Computed values

1. orthorhombic W2MoSi6 (C222), ε_biax = +2% in the (001) plane, all other strains zero: PBEsol (remark: without LO-TO splitting) highest optical phonon frequency at Γ 407 cm-1
2. CuGaBr4, sheet: PBE average electron effective mass 1.11 m0